Calculated properties

With mBEEF, we obtain for intermetallic Sr₂Au₂Bi (Immm) (remark: doubtful: it includes the strain energy of another functional's geometry) an energy per atom referenced to the Cmmm structure of 44.64 meV per atom.
Calculations on Ta₂O₅ (tantalum oxide) (I4/mmm) with TPSS yield an energy per atom referenced to the Cmmm structure of 130.2 meV per atom.
With RPA@r2SCAN, we obtain for intermetallic AuZn₅ (P6̄2m) an energy per atom referenced to the Cmmm structure of -49.68 meV per atom.